Compound; Symmetry; Case; Method; Result
zinc-blende FeN; F-43m; -; DFT (PBEsol); "volumetric mass density 6.38 g/cm^3; energy relative to competing phases -158 meV atom⁻¹; DOS at the Fermi level 0.62 per eV per atom"
Na15Sn4ReO18F2; P-1; -; r2SCAN+rVV10; "volumetric mass density 4.66 g/cm^3; energy relative to competing phases 19 meV atom⁻¹; atomisation energy per atom 4.35 eV atom⁻¹"
GeIr2O7; C2221, No. 20; -; r2SCAN meta-GGA; "volumetric mass density 8.83 g/cm^3; energy relative to competing phases 47 meV atom⁻¹; atomisation energy per atom 4.87 eV atom⁻¹; DOS at the Fermi level 0.34 per eV per atom"
Pt2Si3 (platinum silicide); P63/mmc, No. 194; spin polarisation off; r2SCAN meta-GGA; "volumetric mass density 9.91 g/cm^3; atomisation energy per atom 5.61 eV atom⁻¹; DOS at the Fermi level 0.243 per eV per atom"
TiV2O4 (titanium vanadium oxide); Pnma, No. 62; -; r2SCAN+U; "volumetric mass density 4.41 g/cm^3; energy relative to competing phases 69 meV atom⁻¹"
RhNbF8 (rhodium niobium fluoride); R-3m, No. 166; -; r2SCAN+rVV10; "volumetric mass density 4.92 g/cm^3; energy relative to competing phases 202 meV atom⁻¹; atomisation energy per atom 4.52 eV atom⁻¹"
NaLiHgGe; P-1; -; r2SCAN+rVV10; "volumetric mass density 5.18 g/cm^3; energy relative to competing phases 97 meV atom⁻¹; atomisation energy per atom 2.08 eV atom⁻¹; DOS at the Fermi level 0.09 per eV per atom"
CuAl3O6 (copper aluminum oxide); R32, No. 155; -; r2SCAN meta-GGA; "volumetric mass density 4.58 g/cm^3; energy relative to competing phases 28 meV atom⁻¹; atomisation energy per atom 5.78 eV atom⁻¹"